[DFT (PBEsol)] NaAgIn4Bi in P4/mmm: electron-phonon-coupling-weighted log-average phonon energy = 4.6 meV, London magnetic penetration depth of the defect-free crystal = 49 nm, ξ_clean = 166 nm, spread of SC gap Δ(k) over the FS = 26 %, electron–phonon coupling constant times mean square phonon energy = 49 meV²